Simulation summary

Crystal & Space group & System & Functional & Remark & Result \\
\hline
AgGaTeSe & I2_12_12_1, no. 24 & - & r2SCAN & - & r2SCAN-calculated ε_inf 8.82 \\
CuTiVS4 & Pmma & - & r2SCAN & the magnetic order is undecided & largest atomic magnetic moment 1.65 μ_B; spontaneous magnetization 0.19 T; modulus of the electron spin polarization P(EF) 90 %; magnetic energy difference ΔE = E_other − EFM (lowest-energy other order) 3 meV per magnetic atom \\
U2Ni3Si6 & Cmmm & - & r2SCAN, from the optical spectrum & - & Drude plasma energy ħω_p 1.75 eV \\
BaPd4Sn2 & I4/mcm & (100) surface & r2SCAN & - & work function φ 2.74 eV \\
Tl2CdGeTe4 & I-42m & - & HSE06 & without LO-TO splitting & maximum zone-center phonon frequency (no LO-TO splitting) 228 cm-1 \\
Ba4OF6 & P4_2/nmc, no. 137 & temperature: 300 & Boltzmann equation in the hybrid HSE06 & - & direction-averaged lattice thermal conductivity κ_lat at 300 K from the HSE06 phonon BTE 3.08 W/m-K; κL along the lowest-κ direction at 300 K (HSE06, BTE) 2.75 W/m-K; max/min LTC anisotropy at 300 K (DFT-HSE06 + BTE) 1.18; mean relative phonon linewidth at 300 K (BTE, HSE06) 4.14 %; relative coherence contribution to the lattice thermal conductivity at 300 K (BTE, HSE06) 10.64 % \\
Fe3Ni8 & C2/m, no. 12 & - & r2SCAN & - & computed bandgap 0.00 eV \\
Hf4ZrN4 & I4/m, no. 87 & - & r2SCAN & - & D_calc 12.26 g/cm3; energy relative to competing phases 42 meV/atom; atomization energy per atom 7.36 eV per atom; D(EF) 0.41 per eV per atom \\